compound, method, remark, low-frequency dielectric constant
"glassy Si-Sr-O-N (cation ratio Si:Sr = 81:19, N/(N+O) = 0.38)", r2SCAN, a learned potential made the glass, 7.703
amorphous Si67Zn27Sr6 oxide, r2SCAN, a learned potential made the glass, 6.208
amorphous Ti48Al29Nb23 oxide, r2SCAN, a learned potential made the glass, 20.113
glassy lanthanum zirconium oxide (Zr/(La+Zr) = 0.05), r2SCAN, a learned potential made the glass, 25.852
glassy titanium tantalum oxide (Ta/(Ti+Ta) = 0.14), r2SCAN, a learned potential made the glass, 28.330
amorphous Nb61Ge25Ga14 oxide, r2SCAN, a learned potential made the glass, 15.503
glassy ZnInWOx (Zn:In:W = 67:17:16), r2SCAN, a learned potential made the glass, 15.253
glassy Zr-Ti-O (cation ratio Zr:Ti = 91:9), r2SCAN, a learned potential made the glass, 24.072
glassy HfAlTaOx (Hf:Al:Ta = 53:39:8), r2SCAN, a learned potential made the glass, 14.676
glassy Al-La-O (cation ratio Al:La = 87:13), r2SCAN, a learned potential made the glass, 10.775
amorphous Si38Hf34Al28 oxide, r2SCAN, a learned potential made the glass, 8.924
amorphous In65Sn25Si10 oxide, r2SCAN, a learned potential made the glass, 14.269
"glassy Ge–Sb–Se (35 at.% Ge, 13 at.% Sb and 52 at.% Se)", r2SCAN, a learned potential made the glass, 20.740
amorphous Hf69Si23Y8 oxide, r2SCAN, a learned potential made the glass, 14.999
amorphous Ge40Si12Te28Se20, r2SCAN, a learned potential made the glass, 20.344
glassy In-Sn-Ga-O (cation ratio In:Sn:Ga = 46:29:25), r2SCAN, a learned potential made the glass, 13.999